With DFT-r2SCAN, we obtain for a neutral Ga-site vacancy (V(Ga)) (site 4 of 6) in AsGa3NP [P3m1, #156] (36-atom simulation cell) a max. atomic spin moment m_s of 0.807 μ_B.
Calculations on I substituting for Se in pyrite-type MgSe2 [Pa-3] (1 in 16) with DFT-PBEsol yield a cell spin magnetic moment of 0.999 μ_B and a max. atomic spin moment m_s of 0.355 μ_B.
With DFT-HSE06, we obtain for a (11-20) slab of AuLaO [R-3m, #166] (t_film = 10.1 Å) a calculated VBM–CBM gap of 1.18 eV.
Calculations on neutral interstitial O (O(i)) in Ca4MgSe5 [R-3m, #166] (30 atoms per supercell, pure elements as reference) with DFT-r2SCAN yield a formation enthalpy of -1.16 eV.
Calculations on Ti replacing vanadium (Ti(V)) in InMg2O6V [R3, #146] (1 out of 4) with DFT-HSE06 yield a calculated max. energy gap near E_F of 3.250 eV and a calculated HOMO-LUMO energy gap ΔE_HL of 0.000 eV.
With DFT-HSE06, we obtain for a (111) slab of MoZn3 [Pm-3m, #221] (t_film = 8.8 Å) a density of states N(E) averaged over approximately E_F ± 0.2 eV of 0.428 states/eV per atom.
Calculations on Sn2GeSi2 [C2/m] with DFT-r2SCAN (remark: doubtful) yield a density of states N(E) averaged over approximately E_F ± 0.4 eV of 0.113 states/eV per atom.
Calculations on Ga replacing Mg (Ga(Mg)) (site 2 of 2) in HgMg3S4 [Pmn2_1, #31] (1 out of 12) with DFT-r2SCAN yield a lattice constant a of 8.106 Å, a b lattice parameter of 7.053 Å, a c-axis lattice parameter of 6.597 Å, an avg. dopant–NN distance (4 neighbors) of 2.318 Å and a lattice volume change on a per-atom basis of 0.492 %.
Calculations on B replacing C (B(C)) (site 4 of 4) in C8Ta7V [P-1, #2] (1 out of 16) with DFT-PBEsol yield a density of states N(E) averaged over approximately E_F ± 0.4 eV of 0.343 states/eV per atom.
With DFT-r2SCAN, we obtain for the (11-20) surface of Co2Pd3Ni2 [R3m] (5.2 Å film) a surface energy σ of 1.80 J/m^2.
With DFT-PBEsol, we obtain for Gd replacing La (Gd(La)) in GaIr4La2Si3 [C222, #21] (1 out of 6) a substitution energy E_sub of -0.14 eV.
Calculations on Sn replacing Al (Sn(Al)) (next to 4 P) in Al4AsP3 [P-4m2, #115] (1 out of 16) with MACE-MPA-0 (machine-learned potential) yield a substitution energy E_sub of 1.43 eV.